DFT results

| Compound | Symmetry | System | Method | Result |
|---|---|---|---|---|
| YCoGe | Pnma | - | PBE | lattice constant a 6.906 Å; lattice constant b 4.235 Å; lattice constant c 7.197 Å |
| As2In3Sb | No. 44 | -1% uniaxial strain along [100] | PBE | lattice constant a 4.441 Å; lattice constant b 13.45 Å; lattice constant c 6.361 Å; density 5.385 g/cm³; mean distance to the nearest neighbour 2.708 Å; shortest distance from Sb to its first shell of neighbours 2.826 Å |